{"formula": "Rh₂Si", "sg": "Pnma, No. 62", "case": "decohesion between adjacent (100) planes, Co₂Si structure, setting with c > a > b, interlayer spacing 0.72 Å at the cut, Rh termination on both surfaces", "xc": "r2SCAN", "remark": "not checked against measurements", "relaxed work of separation (both faces together, in the 1×1 cell) [J/m²]": 4.53, "rigid work of separation (both faces together, unrelaxed) [J/m²]": 5.01, "peak traction (in rigid separation) [GPa]": 29.9, "opening at the peak traction [Å]": 0.6, "rigid work of separation per broken bond [eV]": 0.53}
{"formula": "gas-phase dissociation AlCl2(OSiMe3) → AlCl2 + OSiMe3", "xc": "CCSD(T)//ωB97X-D3(BJ)", "remark": "not checked against measurements", "bond dissociation energy at 0 K [eV]": 5.84}
{"formula": "Ru_4 cluster on clean Si-Co-Si-trilayer-terminated CoSi₂(111)", "case": "putative global minimum, unreacted with the surface", "xc": "r2SCAN+rVV10", "remark": "this method missed its lab check; a much lower form counts as reacted only by a slightly stretched bond; rests on an intact structure that is metastable against reacting with the surface; the flat form isn't level", "energy to detach one atom as an isolated adatom [eV]": 0.12}
{"formula": "reaction TiCp2* + H* → Ti(Cp)* + CpH* on Si/Ti-terminated Ti5Si3(0001)", "xc": "r2SCAN+rVV10//rev-vdW-DF2", "remark": "the same calculation in rev-vdW-DF2 missed its lab check; run without spin, with rev-vdW-DF2's change with spin added; the program warned about an electronic state; the saddle is only one stage's, and another may be higher; a much lower path may exist; DFT didn't follow the whole path", "activation barrier from the separately adsorbed reactants [eV]": 2.26}
{"formula": "rutile germania", "sg": "P4₂/mnm, No. 136", "case": "nickel dopant on a germanium site, charge -2, spin 1, about D2h symmetry, nucleus: Ni with 6 O at 1.99 to 2.01 Å, part of the defect and with the most spin", "xc": "PBEsol on HSE06 geometries", "remark": "transition-metal guests' couplings missed their lab check; the orbital term is left out, and may be large", "axial ⁶¹Ni hyperfine coupling b (A∥ = a + 2b) [MHz]": -3.34}
{"formula": "hexagonal lanthana", "case": "defect pair of a germanium dopant on a lanthanum site and an yttrium dopant on a lanthanum site, charge 0, spin 1/2, about Cs symmetry, nucleus: O with 1 Ge at 1.92 Å, 2 La at 2.47 Å and 1 Y at 2.51 Å, 1.92 Å from the atom with the most spin", "xc": "DD-PBE0 on HSE06 geometries", "remark": "this charge is never the stable one", "isotropic ¹⁷O hyperfine coupling a [MHz]": -99.6, "axial ¹⁷O hyperfine coupling b (A∥ = a + 2b) [MHz]": -20.9, "quadrupole coupling eQVzz/h of ¹⁷O [MHz]": -4.58, "net spin on the atom (in its Voronoi cell) [electrons]": 0.141}
{"formula": "AlN(10-10), with one OH on each top Al and one H on each top N", "case": "band of the Al-O stretch of OH bonded to Al (mixed with the motion of the slab's own bonds; 2 modes per cell) at the reacting site after the step O-H* + SiMe3(NMe2) → O-SiMe3* + HNMe2, 0.9 nm² cell", "xc": "r2SCAN+rVV10", "remark": "not checked against measurements; the product may have lower forms", "infrared intensity (per cell, field normal to the surface) [km/mol]": 60}
{"formula": "amorphous In-Ga-Zn oxide (In:Ga:Zn = 2:1:3)", "case": "Zn atom (bonded to 4 O; 3.45 Å from the defect) at an O vacancy holding one H (charge -1; as H on metal; the missing O was bonded to 3 In; nearest metals In at 2.1 Å, In at 2.6 Å, In at 2.6 Å, Ga at 2.6 Å and Ga at 3.1 Å)", "xc": "r2SCAN", "remark": "such values missed their lab check; a learned potential made the glass; the structure isn't a minimum in HSE06; it may ionize in a larger cell; metals trap two of the electrons, and in HSE06 such forms are almost never as stable as charge +1", "quadrupole coupling C_Q of ⁶⁷Zn [MHz]": 24.9, "field-gradient asymmetry η": 0.38}
{"formula": "gas-phase dissociative ionization e⁻ + Mn(OH)(Me-amd) → Mn(Me-amd)⁺ + OH + 2 e⁻", "case": "Me-amd: N,N'-dimethylacetamidinato", "xc": "PBE0-D3(BJ)//ωB97X-D3(BJ)", "remark": "not checked against measurements", "thermochemical threshold energy at 0 K [eV]": 10.24}
{"formula": "diamond (carbon)", "case": "defect pair of a substitutional boron dopant and a substitutional oxygen dopant, ground-state configuration in each charge state", "xc": "HSE06", "lowest principal value of the elastic dipole (positive if it expands the crystal) (charge 0) [eV]": 2.7, "middle principal value of the elastic dipole (positive if it expands the crystal) (charge 0) [eV]": 3.5, "highest principal value of the elastic dipole (positive if it expands the crystal) (charge 0) [eV]": 26.8}
{"formula": "glassy TiSi₂O₆", "case": "one CH4 molecule, at one cell's bottleneck, in a ring of 4 Ti, 4 Si and 8 O atoms, centred 1.79 Å from the nearest atom of the undisturbed glass, closest contact H to O 2.20 Å, at the transition state", "xc": "r2SCAN+rVV10", "remark": "a learned potential made the glass; bonds of the glass change", "Bader charge of the molecule [e]": 0.00, "longest bond length in the molecule [Å]": 1.086, "largest displacement of an atom of the glass [Å]": 1.03, "strain energy of the glass [eV]": 1.27}
{"formula": "gas-phase oxidative addition of CH₃CH₂I to Ir(CH₂CHCH₂)(CO)₃ to form Ir(CH₂CHCH₂)(C₂H₅)I(CO)₃", "xc": "ωB97X-D3(BJ)", "C-I distance (broken bond, in the product) [Å]": 3.44, "C-I Mayer bond order (broken bond, in the product)": 0.03, "Ir-C distance (new bond in the product) [Å]": 2.15, "Ir-C Mayer bond order (new bond in the product)": 0.79, "Ir-I distance (new bond in the product) [Å]": 2.71, "Ir-I Mayer bond order (new bond in the product)": 0.67}
{"formula": "O_i in a-In-Ga-O (In:Ga = 2:1)", "case": "where the defect of charge 0 is a peroxide species, first O coordinated to Ga at 2.07 Å and In at 2.31 and 2.55 Å, second to In at 2.14 and 2.19 Å", "xc": "HISS", "remark": "a learned potential made the glass; not checked against measurements, and a related check on crystals missed; a single hole may be bound too weakly; one site in one model", "effective correlation energy U [eV]": -1.10}
{"formula": "H/Si(110) at a coverage of one H on every top-layer Si atom", "case": "etch step (*Si)(*SiH)2Si(NH2) + HF(g) → (*Si)(*SiH)SiF(NH2) + *SiH2 (HF breaking the Si-Si chain bond), 1.25 nm² surface cell", "xc": "transition-state theory on HSE06-D3(BJ)//r2SCAN+rVV10", "remark": "r2SCAN+rVV10 missed its lab check on barriers", "log10 of the rate of crossing the barrier in s⁻¹ (from the gas at 1 Torr, per free site, 25 °C)": -25.1, "log10 of the rate of crossing the barrier in s⁻¹ (from the gas at 1 Torr, per free site, 250 °C)": -13.3, "log10 of the rate of crossing the barrier in s⁻¹ (from the gas at 1 Torr, per free site, 600 °C)": -6.9, "log10 of the rate constant of crossing the barrier in s⁻¹ (from the adsorbed state, 25 °C)": -22.8, "log10 of the rate constant of crossing the barrier in s⁻¹ (from the adsorbed state, 250 °C)": -7.7, "log10 of the rate constant of crossing the barrier in s⁻¹ (from the adsorbed state, 600 °C)": 0.4}
{"formula": "adsorbate-free α-Al₂O₃(0001)", "case": "etch step SF6(g) → 3 F (each on 1 Al) + SF3 (near the surface, with no covalent bond to it), where the SF3 is held as a cation (SF6 breaking its S-F bond), 1.37 nm² surface cell", "xc": "r2SCAN+rVV10", "zero-point correction to the adsorption energy before reaction [eV]": 0.02, "zero-point correction to the reaction energy (from the separated reactants to the product) [eV]": -0.15}
{"formula": "clean Co(0001)", "case": "Cl atom (bonded to Al, and to Co of the surface; one of 3 alike) of intact adsorbed AlCl3, θ = 1.19 nm⁻²", "xc": "r2SCAN ΔSCF on r2SCAN+rVV10 geometries", "remark": "not checked against measurements; at best metastable, as a reacted form is lower", "core-level Cl 2p3/2 binding-energy shift (relative to Cl bonded to Al in gaseous AlCl3, after adding the adsorbate-free surface's work function) [eV]": -2.81, "initial-state part of the Cl 2p3/2 shift (relative to Cl bonded to Al in gaseous AlCl3, after adding the adsorbate-free surface's work function) [eV]": 0.00, "final-state (screening) part of the Cl 2p3/2 shift (relative to Cl bonded to Al in gaseous AlCl3, after adding the adsorbate-free surface's work function) [eV]": -2.81}
{"formula": "amorphous indium-zinc oxide (1:3 In:Zn)", "case": "Zn atom (bonded to 4 O; 3.19 Å from the defect) at an O vacancy (charge 0; the missing O was bonded to 2 In and 2 Zn; nearest metals Zn at 1.8 Å, In at 2.2 Å, In at 2.2 Å, Zn at 2.4 Å and Zn at 3.1 Å)", "xc": "LAK on r2SCAN geometries", "remark": "such values missed their lab check; a learned potential made the glass; it may ionize in a larger cell", "quadrupole coupling C_Q of ⁶⁷Zn [MHz]": 24.6}
{"formula": "amorphous InGaZnO_x (In/Ga/Zn molar ratio 2/1/1)", "case": "O atom (bonded to 2 In, 1 Ga and 1 Zn; 3.74 Å from the defect) at interstitial H (charge -1; as a hydroxyl; nearest metals Ga at 2.4 Å, In at 2.5 Å, Ga at 2.7 Å, Zn at 2.7 Å and In at 2.7 Å)", "xc": "r2SCAN", "remark": "such values missed their lab check; a learned potential made the glass; metals trap two of the electrons, and in HSE06 such forms are almost never as stable as charge +1; includes a lasting rearrangement of the glass; the sign means little, as η is near 1", "quadrupole coupling C_Q of ¹⁷O [MHz]": -2.72, "field-gradient asymmetry η": 0.93}
{"formula": "α-cristobalite SiO2(101) with 4.9 single silanols per nm²", "case": "reaction O-Zr(NMe2)3* + H2S → O-Zr(NMe2)2(SH)* + HNMe2 (co-reactant's ligand exchange; following O-H* + Zr(NMe2)4 → O-Zr(NMe2)3* + HNMe2; the grafted Zr is bonded to one O and one OH of the surface), 1.63 nm² cell", "xc": "transition-state theory on HSE06-D3(BJ)//r2SCAN+rVV10", "remark": "r2SCAN+rVV10 missed its lab check on barriers; the products lie above the transition state; the starting surface has a lower form", "log10 of the rate of crossing the barrier in s⁻¹ (from the gas at 1 Torr, per free site, 100 °C)": 4.6, "log10 of the rate of crossing the barrier in s⁻¹ (from the gas at 1 Torr, per free site, 200 °C)": 4.0, "log10 of the rate of crossing the barrier in s⁻¹ (from the gas at 1 Torr, per free site, 300 °C)": 3.6, "log10 of the rate of crossing the barrier in s⁻¹ (from the gas at 1 Torr, per free site, 400 °C)": 3.4, "log10 of the rate constant of crossing the barrier in s⁻¹ (from the adsorbed state, 100 °C)": 8.8, "log10 of the rate constant of crossing the barrier in s⁻¹ (from the adsorbed state, 200 °C)": 9.5}
{"formula": "Sn replacing Si near the interface of a SiO₂ overlayer on Si₃N₄", "case": "at a depth of 1.2 Å in amorphous SiO₂ from interface 2, with 1 N and 3 O nearest neighbors", "xc": "HISS", "remark": "one site in one model; the same calculation in HSE06 missed its lab check", "transition level above valence band of amorphous Si3N4 (0/-1) [eV]": 3.14, "transition level above valence band of amorphous Si3N4 (-1/-2) [eV]": 3.43}
{"formula": "monoclinic hafnia", "sg": "P2₁/c, No. 14", "case": "technetium dopant on a hafnium site, charge +2, spin 1/2, about C1 symmetry, nucleus: O with 1 Tc at 1.86 Å and 2 Hf at 2.23 to 2.27 Å, 1.86 Å from the atom with the most spin", "xc": "HSE06", "principal ¹⁷O hyperfine value (smallest in size) [MHz]": 7.46, "principal ¹⁷O hyperfine value (middle in size) [MHz]": 11.9, "principal ¹⁷O hyperfine value (largest in size) [MHz]": -31.0, "core-polarization part of the isotropic ¹⁷O hyperfine coupling [MHz]": 7.37}
{"formula": "wet-etch step in which aqueous F⁻ breaks the Si-Ge bond of the SiGe cluster model SiH₂(GeH₃)-GeH₃", "case": "6 extra explicit H2O, [etchant] = 1 M, associative pathway", "xc": "LC-ωPBE-D3(BJ)/SMD//B3LYP-D4", "remark": "this method missed its lab check; ωB97M-V's barriers for Ge and SiGe are far above those from measured etch rates", "Gibbs energy barrier at 25 °C (largest rise from the reactants or any minimum reached first) [kJ/mol]": 93.4, "log10 of the Eyring rate per bond in s⁻¹ (25 °C, 1 mol/L of etchant)": -3.6}
{"formula": "reaction CH₃CH₂OH* → CH₃CH₂O* + H* on Ru(0001) precovered with 1.3 DMPD per nm²", "case": "1.59 nm² cell, dmpd: 2,4-dimethylpentadienyl", "xc": "rev-vdW-DF2", "remark": "not checked against measurements", "reaction energy (each species adsorbed separately) [eV]": -0.66}
{"formula": "bilayer of a-HfO₂ on top of a-Al₂O₃", "case": "O vacancy with added F (charge +1; 0.1 Å into the amorphous Al2O3 from the interface; nearest its centre are F at 0.0 Å, Al at 1.9 Å and Hf at 2.1 Å) in a stack", "xc": "PBEsol on HSE06 geometries", "remark": "atoms' shifts narrowly missed their lab check; one small model of the interface; includes a wider rearrangement of the stack; atoms move off their sites", "initial-state O 1s binding-energy shift caused by the defect (one atom 2.9 Å from the defect's centre) [eV]": 0.16, "initial-state O 1s binding-energy shift caused by the defect (one atom 3.0 Å from the defect's centre) [eV]": 0.12, "initial-state O 1s binding-energy shift caused by the defect (one atom 3.1 Å from the defect's centre) [eV]": -0.52, "initial-state Al 2p binding-energy shift caused by the defect (one atom 3.1 Å from the defect's centre) [eV]": 0.32, "initial-state Al 2p binding-energy shift caused by the defect (one atom 3.2 Å from the defect's centre) [eV]": 0.07, "initial-state O 1s binding-energy shift caused by the defect (one atom 3.2 Å from the defect's centre) [eV]": -0.78}
{"formula": "amorphous In-Ga-Zn oxide (In:Ga:Zn = 1:2:1)", "case": "O atom (bonded to 2 In and 2 Ga; 2.71 Å from the defect) at interstitial H (charge -1; as H on metal; nearest metals Zn at 1.6 Å, Ga at 1.8 Å, Ga at 2.6 Å, Ga at 3.2 Å and In at 3.2 Å)", "xc": "HSE06 on r2SCAN geometries", "remark": "such values missed their lab check; a learned potential made the glass; usually not the lowest form at this charge; includes a lasting rearrangement of the glass; the sign means little, as η is near 1", "quadrupole coupling C_Q of ¹⁷O [MHz]": -3.95}
{"formula": "amorphous InGaZnO_x (In/Ga/Zn molar ratio 1/3/6)", "case": "O atom (bonded to 1 In and 3 Zn; 3.83 Å from the defect) at interstitial H (charge +1; as a hydroxyl; nearest metals Zn at 2.3 Å, Zn at 2.4 Å, Ga at 2.5 Å, Zn at 2.6 Å and Ga at 2.7 Å)", "xc": "r2SCAN", "remark": "such values missed their lab check; a learned potential made the glass; the sign means little, as η is near 1", "quadrupole coupling C_Q of ¹⁷O [MHz]": -2.89, "field-gradient asymmetry η": 0.90}
{"formula": "single-layer WS₂ with an amorphous HfO₂ overlayer", "case": "O vacancy (charge 0; 6.2 Å into the amorphous HfO2 from the interface; nearest its centre are Hf at 2.1 Å, Hf at 2.1 Å and O at 2.4 Å) in a stack", "xc": "PBEsol on HSE06+D3(BJ) geometries", "remark": "atoms' shifts narrowly missed their lab check; one small model of the interface", "initial-state Hf 4f binding-energy shift caused by the defect (mean over 2 atoms 2.1 Å from the defect's centre) [eV]": -0.05, "initial-state O 1s binding-energy shift caused by the defect (one atom 2.4 Å from the defect's centre) [eV]": 0.15, "initial-state Hf 4f binding-energy shift caused by the defect (one atom 2.5 Å from the defect's centre) [eV]": 0.03, "initial-state O 1s binding-energy shift caused by the defect (one atom 2.6 Å from the defect's centre) [eV]": 0.08, "initial-state O 1s binding-energy shift caused by the defect (mean over 2 atoms 2.7 Å from the defect's centre) [eV]": 0.11, "initial-state Hf 4f binding-energy shift caused by the defect (one atom 2.8 Å from the defect's centre) [eV]": -0.06}
{"formula": "ZnF₂(110) surface with one added formula unit of ZnF₂", "case": "ligand transfer F* + TiCl4 → Cl* + TiFCl3, which hands Cl to the added Zn atom (originally bonded to 5 F), 1.65 nm² surface cell", "xc": "r2SCAN+rVV10", "remark": "this method missed its lab check on barriers; a higher saddle may lie on the way; a lower path may exist; the saddle may be that of another motion", "activation barrier (from the adsorbed state) [eV]": 0.56, "transition-state energy (relative to the separated reactants) [eV]": -1.20, "reverse barrier (from the adsorbed products) [eV]": 0.07}
{"formula": "interstitial H near the SiO₂/Si(111) interface", "case": "5.2 Å into the amorphous SiO2 from interface 1, bonded to 1 H at charge +1, bonded to 1 H at charge -1, Fermi level at the VBM of Si, against H2 molecules", "xc": "HISS", "remark": "one site in one model; its rebonding leaves an atom further out short of a bond; the defect moves or rebonds away from this site; not checked against measurements", "formation energy (charge +1) [eV]": 0.09, "formation energy (charge 0) [eV]": 0.45, "formation energy (charge -1) [eV]": 1.72}
{"formula": "interstitial C near the interface of amorphous Al2O3 on amorphous InGaZn4O7", "case": "3.5 Å into the amorphous InGaZn4O7 from interface 2, bonded to 3 O at charge +4, bonded to 1 In + 2 O at charge +2", "xc": "HSE06", "remark": "one site in one model", "net spin moment (charge state +4) [μB]": 0.00, "length of the C atom's shortest bond, to O (charge state +4) [Å]": 1.256, "intrinsic atomic orbital (IAO) charge of the C atom (charge state +4) [e]": 0.70}
{"formula": "V_In + 2 H near the a-HfO₂/a-In₂O₃ interface", "case": "in the amorphous In₂O₃, 0.8 Å away from interface 1", "xc": "HISS", "remark": "one site in one model; a metastable level in HSE06; the same calculation in HSE06 missed its lab check", "transition level above valence band of amorphous In2O3 (0/-1) [eV]": 1.28}
{"formula": "B at the Σ5 (310)[001] symmetric tilt boundary in body-centred cubic W", "case": "interstitial solute, N/A = 3.15 nm⁻²", "xc": "r2SCAN + Landauer transport", "remark": "this method missed its lab check on pure metals' clean boundaries; the solute changed the boundary's structure; may not be converged", "specific resistance added to the clean boundary's [fΩ m²]": 0.33, "specific resistance [fΩ m²]": 1.46, "mean electron reflection probability [%]": 56.0, "Landauer conductance per area [×10¹⁵ S/m²]": 0.3833}